First-principles data

A neutral vacancy on the molybdenum sublattice (V_{Mo}) in tetragonal CaMoO4 in I41/amd (48-atom cell, from the pure elements) was studied in HSE06 hybrid DFT (remark: doubtful: it includes the strain energy of another functional's geometry), where its energy of formation equals 17.04 eV.
Neutral gallium on the aluminum site (Ga_{Al}) in tetragonal Mg6GaAl in P4/mmm (64-atom cell, from the pure elements) was studied in r2SCAN+D3(BJ), where its energy of formation equals -0.41 eV.
Within MS-PBEl, a neutral vacancy on the antimony sublattice (V_{Sb}) (site 4 of 4) in trigonal InGa3Sb4 in P3m1 (32-atom cell, from the pure elements) (remark: doubtful: it includes the strain energy of another functional's geometry) is found to have an energy of formation of 1.69 eV.
A neutral vacancy on the platinum sublattice (V_{Pt}) in cubic Rh3Pt in Pm-3m (32-atom cell, Pt-rich) was studied in DFT (PBEsol), where its energy of formation equals 2.33 eV.
Neutral zinc on the antimony site (Zn_{Sb}) in tetragonal SrZnSbF in P4/nmm (32-atom cell, from the pure elements) was studied in rMS-RPBEl (remark: doubtful: it includes the strain energy of another functional's geometry), where its energy of formation equals 1.60 eV.
Within DFT (PBEsol), neutral tin on the aluminum site (Sn_{Al}) in tetragonal BaAl2Sn2 in I4/mmm (25-atom cell, from the pure elements) is found to have an energy of formation of 0.22 eV.
Within PBEsol+D3(BJ), a neutral vacancy on the tin sublattice (V_{Sn}) (6-fold site) in rhombohedral KNaSn2Cl6 in R3 (40-atom cell, from the pure elements) (remark: doubtful: it includes the strain energy of another functional's geometry) is found to have an energy of formation of 2.37 eV.
Within DFT (PBEsol), a neutral vacancy on the tellurium sublattice (V_{Te}) (site 1 of 2) in orthorhombic Cd5S2Te3 in Imm2 (30-atom cell, from the pure elements) is found to have an energy of formation of 2.31 eV.
A neutral vacancy on the iodine sublattice (V_{I}) (site 3 of 3) in monoclinic Mg2BrI3 in Pm (24-atom cell, from the pure elements) was studied in SCAN+rVV10 (remark: doubtful: it includes the strain energy of another functional's geometry), where its energy of formation equals 3.71 eV.
Within r2SCAN meta-GGA, neutral sodium on the rubidium site (Na_{Rb}) in tetragonal CsRbNa2Se2 in P4mm (24-atom cell, from the pure elements) is found to have an energy of formation of 0.70 eV.
Within OFR2, a neutral antimony interstitial (Sb_{i}) in orthorhombic Sc5Sb4Se in Immm (30-atom cell, from the pure elements) (remark: doubtful: it includes the strain energy of another functional's geometry) is found to have an energy of formation of 2.80 eV.
Within rMS-RPBEl, neutral indium on the cobalt site (In_{Co}) in cubic Co4InSe8 in F-43m (26-atom cell, from the pure elements) (remark: doubtful: it includes the strain energy of another functional's geometry) is found to have an energy of formation of 0.52 eV.
A neutral Si vacancy (next to 1 Ge, 3 Hf, 4 Si and 2 Ti) in Hf2Ti2GeSi7 in C2 (24-atom cell, from the pure elements) was studied in r2SCAN+SOC (remark: doubtful: it includes the strain energy of another functional's geometry), where its energy of formation equals 2.25 eV.
Within HSE06 hybrid DFT, a neutral vacancy on the hafnium sublattice (V_{Hf}) in trigonal HfZr3N2 in P-3m1 (36-atom cell, from the pure elements) (remark: doubtful: it includes the strain energy of another functional's geometry) is found to have an energy of formation of 3.81 eV.
Within DFT (PBEsol), a neutral Rb vacancy in CsRbS2 in Imm2 (32-atom cell, from the pure elements) is found to have an energy of formation of 2.46 eV.
A neutral Ag vacancy (next to 6 Ag, 6 Ca and 2 Sr) in SrCa5Ag6 in P2/m (24-atom cell, from the pure elements) was studied in HSE06 hybrid DFT (remark: doubtful: it includes the strain energy of another functional's geometry), where its energy of formation equals 0.59 eV.
A neutral C interstitial in LaAlGe in P-6m2 (24-atom cell, from the pure elements) was studied in rev-vdW-DF2, where its energy of formation equals 1.42 eV.
Within r2SCAN+rVV10, neutral germanium on the cobalt site (Ge_{Co}) (next to 11 Co and 1 Ge) in tetragonal Co8Ge in I4/mmm (27-atom cell, Co-rich) (remark: doubtful: it includes the strain energy of another functional's geometry) is found to have an energy of formation of 0.62 eV.
A neutral oxygen interstitial defect (O_{i}) in monoclinic Sr3Zn11 in C2/m (28-atom cell, Sr-rich) was studied in r2SCAN meta-GGA, where its energy of formation equals -3.60 eV.
Within r2SCAN meta-GGA, a neutral oxygen interstitial (O_{i}) in cristobalite-type PNO in I212121 (48-atom cell, from the pure elements) is found to have an energy of formation of 1.41 eV.
Within HSE06 hybrid DFT, neutral phosphorus on the gallium site (P_{Ga}) (site 2 of 2) in tetragonal In3Ga3Al2P8 in P-4 (32-atom cell, from the pure elements) (remark: doubtful: it includes the strain energy of another functional's geometry) is found to have an energy of formation of 3.15 eV.
Within DFT (PBEsol), a neutral vacancy on the hafnium sublattice (V_{Hf}) in cubic MgHfFe4 in F-43m (24-atom cell, from the pure elements) is found to have an energy of formation of 4.52 eV.
Within HSE06 hybrid DFT, a neutral vacancy on the cadmium sublattice (V_{Cd}) (site 2 of 2) in monoclinic Cd2HgZn2Te5 in Cm (30-atom cell, from the pure elements) (remark: doubtful: it includes the strain energy of another functional's geometry) is found to have an energy of formation of 2.97 eV.
Within r2SCAN+SOC, a neutral vacancy on the titanium sublattice (V_{Ti}) (5-fold site) in orthorhombic Zr5Ti5Ge6 in Amm2 (32-atom cell, from the pure elements) (remark: doubtful: it includes the strain energy of another functional's geometry) is found to have an energy of formation of 2.93 eV.